r2SCAN ΔSCF on r2SCAN+rVV10 geometries run on (0001)-oriented β-Si3N4 with surface concentrations of 6.0 × 10¹⁴ NH2/cm² and 6.0 × 10¹⁴ NH/cm², C atom (in a molecule with no bond to the surface; bonded to 3 H and C; one of 4 alike) of intact adsorbed SiH2(NEt2)2, surface concentration Γ = 0.67 nm⁻² (remark: not checked against measurements) finished: C 1s CLS referenced to C bonded to 3 H and C in the free SiH2(NEt2)2 molecule = -0.94 eV, initial-state part of the C 1s shift (relative to C bonded to 3 H and C in gaseous SiH2(NEt2)2) = -0.08 eV, final-state (screening) part of the C 1s shift (relative to C bonded to 3 H and C in gaseous SiH2(NEt2)2) = -0.86 eV
PBE0-D3(BJ) on r2SCAN+rVV10 geometries run on hydrogenated amorphous carbon (a-C:H, 36 at.% H, C96H54 cell), reaction C=C + HCl → C(Cl)-CH of one molecule with one C=C bond, at one 1.37 Å bond picked for a low product, with the attacked C bonded to 1 H and 2 C, and the double bond's other C to 3 C at angles of 108° and 127° to the bond (remark: not checked against measurements; the glass is a bond-switching model; other bonds change too; the molecule is no longer intact at the start) finished: encounter complex energy relative to the infinitely separated molecule and glass = -0.99 eV
harmonic transition-state theory on r2SCAN+rVV10//rev-vdW-DF2 run on surface reaction Si3H8* → SiH3SiHSiH3* + H* over IrSi(011), Si-terminated, axes b < a < c, with a preadsorbed Cl density of 8.9 per nm², surface cell area 1.57 nm² (remark: the same calculation in rev-vdW-DF2 missed its lab check on clean surfaces' barriers; any barrier to entering the layer is left out) finished: log10 of the reactive uptake coefficient at 300 °C, excluding site blocking by the layer = -8.9
LDA run on bilayer of α-In2Se3-type Al2Te3 (fourfold side down) sliding from AbBcA BaAcB to AbBcA CbBaC stacking, stacking listed bottom to top, anions in uppercase (remark: not checked against measurements) finished: lattice constant (fixed at the monolayer value) = 4.035 Å
PBEsol on HSE06 geometries run on h-BN [P63/mmc], (V_B–C_N) defect complex, at the measured lattice, charge -1, spin 1/2, about C1 symmetry, nucleus: N with 3 B at 1.42 to 1.63 Å, part of the defect, 2.82 Å from the atom with the most spin (remark: a lower, rearranged state exists) finished: isotropic ¹⁴N hfcc = 0.13 MHz, ¹⁴N anisotropic hyperfine constant b (A∥ = a + 2b) = 0.39 MHz, ¹⁴N nuclear quadrupole coupling constant = -2.45 MHz, net unpaired spin inside the atomic Voronoi polyhedron = 0.005 electrons
PBEsol on HSE06 geometries run on diamond cubic Si, (Ni_i–Zn_Si) defect complex, charge 0, spin 1, about C3v symmetry, nucleus: Si with 4 Si at 2.36 Å, 5.99 Å from the atom with the most spin, mean of 6 alike (remark: the ground state is unsure) finished: net unpaired spin inside the atomic Voronoi polyhedron = 0.025 electrons
HSE06 ΔSCF on r2SCAN geometries run on amorphous Ga-Zn oxide (Ga:Zn = 1:5), Ga atom (with a share of the trapped electrons; neighbours O at 1.88, 1.89 and 1.97 Å; nearest metal Zn at 2.38 Å; 4.63 Å from the defect) at an O vacancy holding one H (charge -1; as H on metal; the missing O was bonded to 1 Ga and 3 Zn; nearest metals Ga at 1.7 Å, Zn at 1.8 Å, Zn at 2.3 Å, Zn at 2.6 Å and Zn at 3.1 Å) (remark: not checked against measurements; a learned potential made the glass; it may ionize in a larger cell; metals trap two of the electrons, and in HSE06 such forms are almost never as stable as charge +1; without the cell's charged background, about 0.2 eV higher per unit of positive charge) finished: Ga 2p core-level shift (CLS) from the mean Ga binding energy in the pristine film = -0.96 eV
optB88-vdW on rev-vdW-DF2 geometries run on adsorbate-free Ta(110) surface, ordered monolayer of the carboxylic acid C7HF5O2 (R-COOH → RCOO* + ½ H2, R = pentafluorophenyl), packing density 3.26 molecules/nm², 2 per supercell (remark: this kind of calculation missed its lab check; such changes were mostly too negative; noisy by about 0.05 eV; a carboxylate has bent over, and binds through its carbon too) finished: ΔΦ = 0.09 eV
rev-vdW-DF2 run on clean alpha-Al2O3 (0001), band of the rock of CH3 bonded to Si (mixed with the Si-C stretch of CH3 bonded to Si; antisymmetric Si-C stretch of CH3 bonded to Si; the 4th highest in wavenumber of 4 such; 2 modes per cell) at the reacting site after the step SiMe3Cl → SiMe3* + Cl*, cell area 1.4 nm² (remark: such values missed their lab check in r2SCAN+rVV10; other bonds also changed, which the equation doesn't show; the product may have lower forms) finished: intensity-weighted average harmonic wavenumber = 659 cm⁻¹
rev-vdW-DF2 run on reaction Rh(CH2CHCHCH)(Cp)* → Rh(Cp)* + CH2CHCHCH* on Rh(100) (remark: the barrier may be too low, as DFT didn't follow the whole path) finished: Rh–C distance in the transition state, breaking bond = 2.63 Å, abs(ν_imag) at the TS, rigid slab = 155 cm⁻¹, Bader charge on the adsorbate in the transition state (net) = -0.34 e, ZPE correction to the forward barrier = 0.04 eV
r2SCAN+rVV10 run on Pca2₁ Hf0.5Zr0.5O2 with 6.25% Li on cation sites, compensated by vacancies on 4.69% of O sites, zero stress, single Hf15Zr15Li2O61 SQS, single domain, axis 1 ∥ long axis, axis 3 ∥ P (fluorite reference) (remark: not checked against measurements; the polar phase is strongly distorted) finished: elastic constant C11 = 249 GPa, elastic constant C22 = 380 GPa, elastic constant C33 = 387 GPa, elastic constant C23 = 129 GPa, elastic constant C13 = 80 GPa, elastic constant C12 = 127 GPa
PBEsol ΔSCF on r2SCAN geometries run on quartz-type GeO2, (V_Ge–P_Ge) defect complex, charge -3, atom: O with 1 P at 1.47 Å, 1.5 Å from the defect (remark: such values missed their lab check) finished: O 1s XPS chemical shift relative to the defect-free host = -2.79 eV